{"formula": "reaction Ru(dmpd)* → Ru* + dmpd* on Ru(10-11)", "case": "dmpd: 2,4-dimethylpentadienyl", "xc": "optB88-vdW//rev-vdW-DF2", "remark": "this method puts whole depositions too far uphill", "reaction energy for separately adsorbed reactants and products [eV]": 0.02}
{"formula": "gas-phase reaction AlEtCl2 → AlHCl2 + C2H4", "xc": "ωB97M-V//PBE0-D3(BJ)", "remark": "not checked against measurements", "heat of reaction at 298 K (ΔH, negative if exothermic) [kJ/mol]": 130.3, "Gibbs free energy of reaction at 298 K and 1 bar [kJ/mol]": 88, "Gibbs free energy of reaction at 500 K and 1 bar [kJ/mol]": 58, "Gibbs free energy of reaction at 700 K and 1 bar [kJ/mol]": 29}
{"formula": "Zr(OiPr)4 adsorbed on hydroxylated α-Al2O3(0001), with 15.3 bridging OH per nm²", "case": "coverage 0.73 per nm², intact", "xc": "r2SCAN+rVV10", "deformation energy of the surface [eV]": 0.43, "adsorbate distortion energy [eV]": 0.68, "interaction energy of the deformed adsorbate and surface [eV]": -3.18, "adsorption energy contribution from nonlocal vdW correlation [eV]": -0.99}
{"formula": "gaseous ReOF2⁺", "case": "triplet, cation of: difluorooxorhenium", "xc": "ωB97M-V//ωB97X-D3(BJ)", "remark": "the singlet is spin-contaminated, so the true gap may differ much; a ground state's spin is unsure", "relative electronic energy of the singlet (triplet = 0) [eV]": 0.07}
{"formula": "α-cristobalite SiO₂(101) with 4.9 Q³ silanols/nm²", "case": "Hf atom (in Cl2HHfSe; bonded to 2 Cl and Se, and to 2 O of the surface) of the adsorbed product of the step O-HfCl3* + H2Se → O-HfCl2(SeH)* + HCl (earlier: HfCl4 binds at O-H and loses Cl as HCl), coverage 0.61 per nm²", "xc": "r2SCAN+rVV10", "remark": "the product may have lower forms", "minimum Hf–Cl bond length [angstrom]": 2.32, "largest bond length d(Hf–Cl) [angstrom]": 2.36, "bonded Hf–Se distance [angstrom]": 2.61, "d_min(Hf_ads–O_surf) [angstrom]": 1.93, "maximum Hf–O bond distance to the substrate [angstrom]": 2.34, "perpendicular height above the outermost heavy atom of the adsorbate-free substrate [angstrom]": 1.3}
{"formula": "monoclinic ZrO₂", "case": "Zr-site Ga, charge -1, atom: O with 1 Ga at 2.11 Å and 3 Zr at 2.14 to 2.29 Å, 2.1 Å from the defect", "xc": "r2SCAN ΔSCF", "remark": "such values missed their lab check", "ΔEB(O 1s) relative to the same site in the perfect lattice [eV]": -0.46, "O 1s core-level shift with respect to the site-averaged pristine bulk value [eV]": -0.24, "O 1s initial-state CLS vs. the equivalent site in defect-free bulk [eV]": -0.37, "final-state contribution to the O 1s core-level shift relative to the same site in the perfect crystal [eV]": -0.09}
{"formula": "monoclinic HfO₂", "case": "Hf-site Tc, net spin 0 μB at charge -3 and 1 μB at charge -4, in a metastable form at charge -3", "xc": "DFT (r2SCAN)", "remark": "one charge is never the lowest (negative U); a lower electronic state was found", "ΔQ in the one-dimensional configuration coordinate diagram (-3/-4) [amu^½ Å]": 3.05, "largest shift in atomic position between the relaxed -3 and -4 charge states [angstrom]": 0.18}
{"formula": "the gas-phase reaction In(acac) + H2O → In(OH) + Hacac", "case": "acac: acetylacetonato", "xc": "PBE0-D3(BJ)", "remark": "not checked against measurements", "heat of reaction at 298 K (ΔH, negative if exothermic) [kJ/mol]": 69.4, "reaction entropy at a temperature of 298 K and a pressure of 1 bar [J/(mol K)]": 28}
{"formula": "a-SiO₂ on a-InGaZnO₄", "case": "O atom (bonded to 1 H at 0.98 Å, 1 Ga at 1.85 Å and 1 In at 2.29 Å; bonded to the added H; 2.0 Å into the amorphous InGaZnO4 from the interface) at an O vacancy with added H (charge +3; 1.2 Å into the amorphous InGaZnO4 from the interface) in a stack", "xc": "r2SCAN ΔSCF on HSE06 geometries", "remark": "atoms' shifts narrowly missed their lab check; one small model of the interface; includes a wider rearrangement of the stack; atoms move off their sites; the passivant doesn't stay bonded at the defect", "O 1s core-level shift with respect to the mean binding energy in the interior of a-InGaZnO₄ without the defect [eV]": 1.79}
{"formula": "the gas-phase reaction NbF5(AsH3) → NbF5 + AsH3", "xc": "a collision-limit estimate on CCSD(T)//PBE0-D3(BJ)", "remark": "not checked against measurements; at the collision or kT/h limit", "common logarithm of an upper bound on the high-pressure-limit rate constant in s⁻¹ at 200 °C": 13.0}
{"formula": "Ge(100) (bare, buckled dimers, p(2×2)) vs. SiO₂ (amorphous, 4.1 OH nm⁻²)", "case": "initial uptake of SiHCl3 with no inhibitor, precursor at 10 Pa", "xc": "transition-state theory on HSE06-D3(BJ)//r2SCAN+rVV10 (no better than guessing on published processes)", "remark": "r2SCAN+rVV10 missed its lab check on sticking probabilities; first steps on ideal surfaces, not a film's selectivity; one patch of a glass that a learned potential made; the slab has a lower form; this approach missed its lab check on selectivity", "log10 of the uptake-rate selectivity for bare Ge over SiO₂ at 400 °C": 3.8}
{"formula": "cleavage of the CrO₂(NH₂)–NH₂ bond in gas-phase CrO₂(NH₂)₂", "xc": "B2GP-PLYP-D3(BJ)//ωB97X-D3(BJ)", "remark": "not checked against measurements; the double hybrid and the other functionals disagree; a structure keeps a stray imaginary mode; spin-contaminated", "bond strength (BDE, 0 K) [eV]": 4.91}
{"formula": "amorphous In-Ga-Zn oxide (In:Ga:Zn = 1:4:1)", "case": "H atom (of a hydroxyl; nearest O at 0.989 and 1.71 Å; its O has Ga at 2.01 Å (which has 5 O), Ga at 2.12 Å (6 O), In at 2.26 Å (5 O)) at interstitial H (charge +1; as a hydroxyl; nearest metals Ga at 2.4 Å, Ga at 2.5 Å, Ga at 2.6 Å, Ga at 2.6 Å and In at 2.7 Å)", "xc": "LAK on r2SCAN geometries", "remark": "such values missed their lab check, which had only other elements; a learned potential made the glass", "²H quadrupole coupling constant C_Q [MHz]": 0.216, "EFG asymmetry parameter η": 0.07}
{"formula": "polar orthorhombic (Pca21) ZrO2 with Sn on 3.12% of the cation sites", "case": "stress-free, one quasi-random Zr31SnO64 cell, single domain, axis 1 the long one and 3 along the polarization as counted from fluorite", "xc": "DFT (PBEsol)", "remark": "not checked against measurements", "elastic modulus C44 [GPa]": 82, "elastic modulus C55 [GPa]": 81, "elastic modulus C66 [GPa]": 119}
{"formula": "Si", "sg": "Fd3̄m", "case": "Al_i at the 90° Shockley partial, Burgers vector 1/6⟨112⟩, line along ⟨110⟩, glide plane (111), core structure: glide set, with the double-period reconstruction, one defect per 15.4 Å of line", "xc": "HSE06 on r2SCAN geometries", "remark": "the same calculation in r2SCAN missed its lab check", "segregation energy to the dislocation with EF at VBM + 0.09 eV, sign chosen so that positive means attraction [eV]": 1.09, "segregation energy to the dislocation with EF at VBM + 0.97 eV, sign chosen so that positive means attraction [eV]": 1.24}
{"formula": "the reaction HI* + O* → OH* + I* on Al-terminated θ-CuAl2(001)", "xc": "r2SCAN+rVV10//rev-vdW-DF2", "remark": "not checked against measurements", "reaction energy for separately adsorbed reactants and products [eV]": -1.10}
{"formula": "SiF₄ adsorbed on the Ir(211) surface", "xc": "rev-vdW-DF2", "ΔZPVE on adsorption [eV]": 0.02, "q_Bader(ads) [e]": -0.06, "change in work function due to adsorption of one adsorbate per 1.09 nm² [eV]": -0.06, "highest harmonic vibrational frequency of the adsorbate [cm^-1]": 983}
{"formula": "BHOH adsorbed on the Mo(110) surface", "xc": "r2SCAN+rVV10//rev-vdW-DF2", "remark": "the same calculation in rev-vdW-DF2 missed its lab check", "energy of formation from BH₃(g), H₂O(g) and H₂(g) [eV]": -3.11}
{"formula": "Cl-passivated Ge(001)-(2×1)", "case": "reaction H2(g) + Cl* → H* + HCl(g) (exchange with a surface group; the two bonds swap partners) at a surface Ge atom, 2.56 nm² cell", "xc": "transition-state theory on r2SCAN+rVV10", "remark": "not checked against measurements", "log10 of the reaction rate per free site in s⁻¹ from the gas at 1 Torr and 300 °C": -10.7, "log10 of the reaction rate per free site in s⁻¹ from the gas at 1 Torr and 400 °C": -8.4, "log10 of the reaction rate per free site in s⁻¹ from the gas at 1 Torr and 500 °C": -6.8}
{"formula": "dissociative electron attachment to gas-phase MoI₂ yielding MoI⁻ + I", "xc": "B2GP-PLYP-D3(BJ)//ωB97X-D3(BJ)", "remark": "not checked against measurements", "thermochemical reaction threshold ΔE(0 K) [eV]": 1.34}
{"formula": "a bilayer of α-In2Se3-type Ga2S3 (fourfold side up) on α-In2Se3-type Ga2S3 (fourfold side down) sliding from AbBcA BaCcB to AbBcA CbAaC stacking", "case": "sites lettered from the bottom, anions in capitals", "xc": "optB86b-vdW", "remark": "not checked against measurements", "lattice constant (fixed at the monolayer value) [angstrom]": 3.610, "change in the electrostatic potential step (top vacuum minus bottom vacuum) [mV]": -67.6, "magnitude of ΔP_2D/2 on switching (out-of-plane dipole per unit area) [pC/m]": 0.299, "2D elastic coefficient C11 for an individual layer [N/m]": 103.8, "2D elastic coefficient C12 for an individual layer [N/m]": 41.6}
{"formula": "unpassivated clean GaN(112̄0) surface", "case": "reaction In(CH3)3(g) → In(CH3)2* + CH3* (dissociative adsorption; In(CH3)2 goes to the N atom and CH3 to the Ga atom) at two bonded surface atoms (bare Ga and bare N), 1.14 nm² cell", "xc": "r2SCAN+rVV10", "ΔZPE‡ (transition state minus adsorbed state) [eV]": -0.05, "ZPE(TS) − ZPE(separated reactants) [eV]": 0.02, "ZPE correction to the adsorption energy of the unreacted adsorbed state [eV]": 0.08, "ΔZPE of reaction (separated reactants → product) [eV]": 0.07}
{"formula": "clean W(110)", "case": "bis(ethylbenzene)molybdenum adsorbed on a full inhibitor layer of acetic acid (bound by AcOH → C2H3O2* + ½ H2; 7.4 per nm²), less one molecule per cell,, 1.48 nm² cell, gas at 10 Pa", "xc": "transition-state theory on r2SCAN+rVV10", "remark": "not checked against measurements; with estimated vibrations", "log₁₀ of the equilibrium fractional surface coverage of the undissociated molecule at 250 °C, reactions excluded": -9.4}
{"formula": "Al(CH₃CH(CH₂)CH₃)(CH₂CHCH₂)* → Al(CH₂CHCH₂)* + CH₃CH(CH₂)CH₃* on NiAl(110) (mixed Al/Ni termination)", "xc": "r2SCAN+rVV10//rev-vdW-DF2", "remark": "the same calculation in rev-vdW-DF2 missed its lab check", "energy barrier for the surface reaction from the adsorbed initial state [eV]": 0.62}